HSE run on ZrTaN3 (Pnma) finished: atomic volume = 10.6 A^3/atom
GGA-PBEsol run on YScO3 (R-3), (10-11) surface, 9.1 Å film finished: E_vac − E_VBM = 4.56 eV
r²SCAN run on Y2SiSe (R-3m) finished: formation energy per atom = -1.53 eV per atom
MS-B86bl run on YScO2 (yttrium scandium oxide) (R-3m) finished: calculated energy gap between occupied and unoccupied states = 0.000 eV
r²SCAN run on Hf2ZrV2Se10 (hafnium zirconium vanadium selenide) (C2/m) finished: density of states within about 0.4 eV of the Fermi energy = 0.388 states/eV per atom, spin polarization around the Fermi energy = 64.18 %, max. atomic spin moment ms = 1.475 Bohr magnetons
HSE12 run on ordered Sn0.8Ge0.2Te (I4), (100) surface, 14.7 Å slab finished: conduction band minimum below the vacuum level = 3.55 eV
PET-OMat-S (machine-learned potential) run on Y2Fe3Si (yttrium iron silicide) (P63/mmc) finished: atomic volume = 15.8 A^3/atom
r²SCAN run on Y2CuGa (P4/mmm), (110) surface, 12.1 Å film finished: specific surface energy = 1.13 J m⁻²
DFT-LDA run on La2Pt3AuAl4 (P-4m2), neutral La interstitial, 40-atom cell, from the pure elements (remark: doubtful: it includes the strain energy of another functional's geometry) finished: E_form = 0.75 eV
HSE12s run on Ba-Pt-Ga compound BaPtGa (P4/nmm), (100) surface, 6.9 Å slab finished: density of states within about 0.2 eV of the Fermi energy = 0.545 states/eV per atom
r2SCAN+D3(BJ)-ATM run on TaAu5 (C2/m), (110) surface, 5.6 Å film finished: density of states within about 0.2 eV of the Fermi energy = 0.394 states/eV per atom
GGA-PBEsol run on W5As4, (110) film, about 14 Å thick finished: E_vac − EF = 4.20 eV